Simulation summary

formula	symmetry	case	method	result
rhombohedral NiAgPCl	R3m	-	DFT-LDA	formation energy -0.28 eV per atom
orthorhombic Ti2N2O	Cmc21	-3% (100) biaxial strain, out-of-plane dimension fixed	r2SCAN meta-GGA	electron effective mass 1.29 electron masses
Sn2GeSi	R3m	-	r2SCAN meta-GGA	density of states within about 0.2 eV of the Fermi level 0.138 states/eV per atom
trigonal MoW3Se6Te2	P3m1	+0.75% biaxial strain parallel to (0001)	DFT-LDA	computed band gap 0.48 eV
TaNbO4	P21/c	+3.6% biaxial strain in the (100) plane	SevenNet-l3i5 (machine-learned potential)	volume 12.6 Å³ per atom
orthorhombic SiSn	Imm2	-	PW91	volume 28.3 Å³ per atom
rhombohedral Mg2Pb3S4Se	R3m	-	DFT (PBE)	formation energy -0.82 eV per atom
rhombohedral ZrSiC2	R3m	uniaxially strained by +0.75% along [0001]	DFT-LDA	volume 12.9 Å³ per atom